crystal, symmetry, case, method, result
Li₃BaAlTe₄, No. 23, -, HSEsol, enthalpy of formation -1.17 eV atom⁻¹
CsScSn₂S₆, No. 162, -, PBE, volume per atom 31.6 Å³ per atom
Ni₃Zn, No. 194, -, r²SCAN, volume per atom 11.0 Å³ per atom
Li2FeO3, P-1, -, r²SCAN+U, maximum on-site magnetic moment 3.24 μ_B; net magnetization 0.00 T; magnetic energy difference ΔE = E_other − E_FM (lowest-energy other order) -58 meV per magnetic atom
TlScO₂, No. 166, spin polarisation off, r²SCAN+rVV10, density ρ 8.11 g/cm^3; E_coh 5.68 eV atom⁻¹
P2I2Br2, P-1, -, rev-vdW-DF2, density ρ 3.97 g/cm^3; E_compound − E_competing phases 2 meV per atom
Na₃Cr(PO₄)₂, No. 12, -, r²SCAN, density ρ 3.32 g/cm^3; E_compound − E_competing phases -9 meV per atom; E_coh 5.04 eV atom⁻¹
EuBiO₂I, No. 63, -, PBE, maximum on-site magnetic moment 6.60 μ_B; net magnetization 0.70 T; magnitude of the spin polarisation of the Fermi-level density of states 86 %; magnetic energy difference ΔE = E_other − E_FM (lowest-energy other order) 2 meV per magnetic atom